First-principles data

When an F atom (in F5W; bonded to W; F-W 1.89 Å) of the adsorbed product of the step WF6 → WF5* + F* on clean Ir(111) (areal coverage of 0.98 per square nanometer) is calculated with r2SCAN on r2SCAN+rVV10 geometries (remark: the product may have lower forms; a charge-transfer final state, so the main line may lie higher), the Bader charge of F with the core hole (hole charge included) is 0.03 e and the Bader electrons gained by the adsorbate upon core-hole creation (overestimates the charge transfer) is 0.84. When an O atom (neighbours Ga at 1.81 Å (which has 4 O), Zn at 1.93 Å (4 O), Ga at 2.02 Å (4 O); 2.62 Å from the defect) at interstitial H (charge -1; as H on metal; nearest metals Ga at 1.6 Å, Zn at 2.7 Å, Ga at 3.1 Å, Ga at 3.2 Å and Zn at 3.3 Å) in amorphous In-Ga-Zn oxide (In:Ga:Zn = 1:4:1) is calculated with HSE06 on r2SCAN geometries (remark: such values missed their lab check; a learned potential made the glass; usually not the lowest form at this charge), the oxygen-17 quadrupolar coupling C_Q is 4.43 MHz and the EFG tensor asymmetry is 0.67. We ran r2SCAN ΔSCF on r2SCAN+rVV10 geometries on an N atom (bonded to 3 H, and to Pt of the surface) of intact adsorbed NH3 on clean Pt(111) (areal coverage of 0.94 per square nanometer) and found that its N 1s BE (vs. EF, one-point calibration to experiment) is 400.09 eV. When a pair made of C on the O site and N on the O site in HfO2 (Pca2_1, orthorhombic) (charge -1, at a 4-fold site of O, C1 symmetry, local vibrational mode: the only one, mainly a stretch of Hf-C) is calculated with r2SCAN (remark: its lab check passed, but had no case like this; may lie within the host's longitudinal optical band), the ω_harm is 800 1/cm, the harmonic LVM frequency (defect nitrogen as ¹⁵N instead of ¹⁴N) is 796 1/cm and the harmonic LVM frequency (one oxygen close to the defect as ¹⁸O instead of ¹⁶O) is 797 1/cm. When an O atom (neighbours Ga at 1.83 Å (which has 4 O), Zn at 1.92 Å (3 O), Zn at 1.92 Å (4 O); 2.86 Å from the defect) at an O vacancy (charge 0; the missing O was bonded to 1 Ga and 2 Zn; nearest metals Ga at 1.5 Å, Zn at 1.6 Å, Zn at 1.7 Å, Zn at 3.5 Å and Zn at 3.6 Å) in amorphous Ga-Zn oxide (Ga:Zn = 1:1) is calculated with r2SCAN with half a core hole (remark: such values missed their lab check; a learned potential made the glass), the O K-edge XAS onset shift vs. the same atom in the defect-free structure is -0.48 eV and the O K-edge absorption centroid shift relative to the same atom without the defect is -0.06 eV. When a pair made of Al on the Zr site and W on the Hf site in HfZrO4 (Pc, monoclinic) (polar orthorhombic phase, Hf and Zr in alternate (001) planes, charge -3, spin 1, about C1 symmetry, nucleus: W with 6 O at 2.09 to 2.26 Å and 1 Zr at 2.77 Å, part of the defect and with the most spin) is calculated with HSE06 (remark: transition-metal guests' couplings missed their lab check; much of the isotropic part may be the PAW potential's error; the PAW potential made test molecules' isotropic parts too large; the orbital term is left out, and may be large; the isotropic part lacks core polarization; in a test radical the isotropic part was over 25% off the all-electron value), the smallest-magnitude principal value of A(¹⁸³W) is -161 MHz, the tungsten-183 principal hyperfine parameter (middle by magnitude) is -176 MHz and the ¹⁸³W principal hyperfine coupling constant of largest magnitude is -185 MHz. We ran PBEsol on Ge randomly substituted for Mo in Mo (Im-3m, cubic) (concentration of 3.0 per 100 host sites) and found that its calculated density is 10.4 g cm⁻³ and its relative volume difference from the pristine crystal with the same number of sites (uncertain by 0.5 percentage points or more) is -0.2 %. We ran DD-RSH-CAM on Ge on the Si site in α-Si3N4 (P31c, trigonal) (Wyckoff position 6c, coordinated by 4 N at an average distance of 1.74 Å) (remark: the carriers may be the host's own; a charge may not be stable) and found that its (2-/4-) charge transition level above the VBM is 6.65 eV and its (2-/4-) charge transition level below the CBM is 0.61 eV. When asymmetric-dimer Si0.5Ge0.5(100)-p(2×2) dosed from the pristine state to 4.9 adsorbed H per nm² (cell area 1.23 nm²) is calculated with HSE06//r2SCAN+rVV10 (remark: one random arrangement of the alloy; r2SCAN+rVV10 missed its lab check on level shifts), the HOMO level of the slab's upper half relative to vacuum is -5.27 eV and the CBM of the slab's upper half vs. vacuum is -3.97 eV. When HF-induced splitting of Ge(OH)-OGeOH (GeO model cluster) at its Ge–O bond with H3O⁺ as co-reactant under aqueous conditions (associative alternative to the most favorable pathway found, 1 M etchant as a preformed complex, 3 added explicit waters) is calculated with ωB97M-V/SMD//B3LYP-D4 (remark: this method missed its lab check; rough, as a constrained structure stands in for a saddle), the activation free energy at 25 °C (largest rise from the reactants or any earlier minimum) is 26.1 kJ/mol. We ran rev-vdW-DF2 on AlCl3* on Al/Ir-terminated IrAl(110) precovered with 2.9 CH2CHCH2/nm² (A = 1.02 nm²) and found that its q_ads (Bader) is -0.07 e, its ΔWF on adsorption is 1.08 eV and its highest harmonic vibrational frequency of the adsorbate is 447 1/cm. We ran r2SCAN on r2SCAN+rVV10 geometries on N on the O sublattice at the 180° domain boundary on (010) in polar orthorhombic Hf0.5Zr0.5O2 (Pca2_1, No. 29) (with the tetragonal pattern kept and the polar layers in register, cations ordered in planes that alternate along c, at -1% biaxial strain across the polar axis, charge -1, defect at (0.25, 0.75, 0.25) of the non-polar parent's cell, 3-fold O site, one defect per 53 Å² of wall) (remark: not checked against measurements; the wall slides freely from some places; the wall is held partway through a step, so it depends on the defects' spacing; uncorrected for its images' field, which can attract the wall) and found that its defect–domain-wall binding energy (positive = attractive) is 0.299 eV.